Calculated properties

When intermetallic MnIr (I41/amd, tetragonal) is calculated with DFT (r2SCAN), the net magnetic moment is 0.00 μB per atom.